Computed values

| Compound | Space group | System | Functional | Remark | Result |
|---|---|---|---|---|---|
| monoclinic S$_{3}$Se$_{2}$Sr$_{6}$Te | Cm | - | GGA-PBEsol | doubtful: it relaxed to a cell whose proportions differ from the given one's by over 8% | directional harmonic mean hole mass ⟨1/m$_{h}$*⟩⁻¹ 0.473 m_e; E$_{mix}$ (ref. Sr$_{3}$SeTe$_{2}$ and Sr$_{3}$SeS$_{2}$, both P$\bar{3}$m1) 21.10 meV/atom |
| monoclinic BiSb$_{5}$SeTe$_{8}$ | Cm | free-standing 2D crystal, 2-layer | r2SCAN+D3(BJ) | - | directional harmonic mean hole mass ⟨1/m$_{h}$*⟩⁻¹ 0.829 m_e |
| MgAl2Se4 | I-42m | - | r²SCAN | - | directional harmonic mean hole mass ⟨1/m$_{h}$*⟩⁻¹ 1.051 m_e; Hill shear modulus 20.88 GPa; polycrystalline Young's modulus (Hill) 53.64 GPa; elastic constant C$_{11}$ 63.81 GPa; elastic constant C$_{12}$ 47.04 GPa; elastic constant C$_{13}$ 26.19 GPa |
| rhombohedral AuBiCs$_{3}$Rb$_{2}$Sb | R3m | - | GGA-PBEsol | - | directional harmonic mean hole mass ⟨1/m$_{h}$*⟩⁻¹ 0.859 m_e; Hill shear modulus 6.52 GPa; polycrystalline Young's modulus (Hill) 17.03 GPa; frequency of the highest optical mode at Γ in the computed cell 159.7 cm-1; E$_{mix}$ (ref. Cs$_{3}$Rb$_{2}$AuBi$_{2}$ and Cs$_{3}$Rb$_{2}$AuSb$_{2}$, both R$\bar{3}$m) 0.427 meV/atom; Poisson's ratio ν$_{H}$ in the Hill approximation 0.306 |
| YGa3Cu4O8 | C2/m | - | GGA-PBEsol | doubtful | directional harmonic mean hole mass ⟨1/m$_{h}$*⟩⁻¹ 3.524 m_e |
| monoclinic As$_{2}$InRbZn | C2/m | - | r2SCAN+D4+SOC | - | directional harmonic mean hole mass ⟨1/m$_{h}$*⟩⁻¹ 0.284 m_e |
| monoclinic BaS$_{6}$Ta$_{2}$ | C2/m | - | r²SCAN | - | directional harmonic mean hole mass ⟨1/m$_{h}$*⟩⁻¹ 0.598 m_e |
| monoclinic ClSbSe | P2$_{1}$/m | free-standing 2D crystal, 2-layer | PBEsol+D3(BJ) | - | directional harmonic mean hole mass ⟨1/m$_{h}$*⟩⁻¹ 1.229 m_e |
| tetragonal AgAl$_{2}$CuTe$_{4}$ | I$\bar{4}$2m | - | HSEsol | - | directional harmonic mean hole mass ⟨1/m$_{h}$*⟩⁻¹ 0.281 m_e |
| monoclinic Br$_{4}$MnPb | P2/m | - | HLE16 | - | directional harmonic mean hole mass ⟨1/m$_{h}$*⟩⁻¹ 1.201 m_e; largest on-site spin moment 4.652 μ_B |
| tetragonal Cs$_{3}$KNa$_{4}$Se$_{2}$Te$_{2}$ | I4mm | - | PBEsol+D3(BJ) | - | directional harmonic mean hole mass ⟨1/m$_{h}$*⟩⁻¹ 0.965 m_e |
| rhombohedral Mo$_{2}$Nb$_{2}$O$_{11}$ | R$\bar{3}$m | free-standing 2D crystal, 1 ML | rVV10 | doubtful | directional harmonic mean hole mass ⟨1/m$_{h}$*⟩⁻¹ 1.580 m_e |
| CuBiSF2 | Cmcm | - | GGA-PBEsol | - | directional harmonic mean hole mass ⟨1/m$_{h}$*⟩⁻¹ 0.696 m_e; Hill shear modulus 14.72 GPa; polycrystalline Young's modulus (Hill) 40.11 GPa; Poisson's ratio ν$_{H}$ in the Hill approximation 0.362; longitudinal sound velocity v$_{l}$ (polycrystalline) 3.221 km/s; polycrystalline transverse sound velocity 1.496 km/s |
| Pt3NiO8 | R-3m | sheet, 1 layer | GGA-PBEsol | - | directional harmonic mean hole mass ⟨1/m$_{h}$*⟩⁻¹ 3.454 m_e |
| monoclinic HfSSe | C2/m | free-standing 2D crystal, 1 ML | rVV10 | - | directional harmonic mean hole mass ⟨1/m$_{h}$*⟩⁻¹ 0.191 m_e |
| orthorhombic diniobium pentoxide | Pbam | - | r²SCAN | doubtful | directional harmonic mean hole mass ⟨1/m$_{h}$*⟩⁻¹ 4.325 m_e |
| triclinic AlPSe$_{2}$Te$_{2}$ | P1 | - | vdW-DF3-opt1 | doubtful: it relaxed to a cell whose proportions differ from the given one's by over 8% | directional harmonic mean hole mass ⟨1/m$_{h}$*⟩⁻¹ 0.333 m_e |
| Mg6Te5Se | C2/m | - | HSE12 | doubtful | directional harmonic mean hole mass ⟨1/m$_{h}$*⟩⁻¹ 0.525 m_e |
| Ba2AuS2Cl | C2/m | - | r²SCAN | doubtful: the cells may differ in a second way, such as a distortion that only some of them made, so their differences needn't come from the stated change | directional harmonic mean hole mass ⟨1/m$_{h}$*⟩⁻¹ 1.801 m_e |
| trigonal Bi$_{2}$Ge$_{2}$Se$_{5}$ | P$\bar{3}$m1 | - | DFT-LDA | - | directional harmonic mean hole mass ⟨1/m$_{h}$*⟩⁻¹ 0.230 m_e; Hill shear modulus 34.84 GPa; polycrystalline Young's modulus (Hill) 85.82 GPa; elastic constant C$_{11}$ 110.1 GPa; elastic constant C$_{12}$ 26.92 GPa |
| tetragonal CaNbO$_{8}$VZr | I$\bar{4}$m2 | - | mBJ | doubtful | directional harmonic mean hole mass ⟨1/m$_{h}$*⟩⁻¹ 8.359 m_e |
| In2AlPAs2 | I-4m2 | - | DFT-LDA | - | directional harmonic mean hole mass ⟨1/m$_{h}$*⟩⁻¹ 0.085 m_e |
| tetragonal Se$_{3}$Sr | P$\bar{4}$2$_{1}$m | - | AM05 | doubtful | directional harmonic mean hole mass ⟨1/m$_{h}$*⟩⁻¹ 2.365 m_e |
| CdHg2SeTe2 | C2 | - | AM05 | - | directional harmonic mean hole mass ⟨1/m$_{h}$*⟩⁻¹ 1.812 m_e |
| cubic Co$_{4}$GeNb$_{4}$Si$_{3}$ | P$\bar{4}$3m | - | r²SCAN | - | directional harmonic mean hole mass ⟨1/m$_{h}$*⟩⁻¹ 0.561 m_e; Hill shear modulus 116.0 GPa; polycrystalline Young's modulus (Hill) 292.8 GPa; E$_{mix}$ (ref. NbCoGe and NbCoSi, both F$\bar{4}$3m) 0.379 meV/atom; Poisson's ratio ν$_{H}$ in the Hill approximation 0.263; longitudinal sound velocity v$_{l}$ (polycrystalline) 7.088 km/s |
| orthorhombic AlHg$_{2}$KS$_{4}$ | I222 | - | r2SCAN+D3(BJ)-ATM | - | directional harmonic mean hole mass ⟨1/m$_{h}$*⟩⁻¹ 1.469 m_e |
| CaAgF3 | R3c | - | GGA-PBEsol | doubtful | directional harmonic mean hole mass ⟨1/m$_{h}$*⟩⁻¹ 6.628 m_e |
| hexagonal AlAsCaO | P6$_{3}$mc | - | r2SCAN+D3(BJ) | - | directional harmonic mean hole mass ⟨1/m$_{h}$*⟩⁻¹ 0.350 m_e |
| trigonal O$_{8}$P$_{2}$W | P$\bar{3}$m1 | - | GGA-PBEsol | doubtful | directional harmonic mean hole mass ⟨1/m$_{h}$*⟩⁻¹ 5.092 m_e |
| monoclinic Al$_{5}$As$_{6}$Ga$_{3}$Sb$_{2}$ | Cm | - | r²SCAN | - | directional harmonic mean hole mass ⟨1/m$_{h}$*⟩⁻¹ 0.234 m_e; E$_{mix}$ (ref. Ga$_{4}$As$_{3}$Sb and Al$_{4}$As$_{3}$Sb, both Pm) 7.864 meV/atom |
| tetragonal ClFRb | I4/mmm | - | vdW-DF-cx | doubtful | directional harmonic mean hole mass ⟨1/m$_{h}$*⟩⁻¹ 3.613 m_e |
| orthorhombic IO$_{2}$PbSb | Cmcm | - | r2SCAN+rVV10 | doubtful | directional harmonic mean hole mass ⟨1/m$_{h}$*⟩⁻¹ 0.867 m_e |